First-principles data

tetragonal BaGaInPt2 in P4/nmm by r²SCAN => real permittivity ε′ at 633 nm -9.3, imaginary permittivity ε″ at 633 nm 15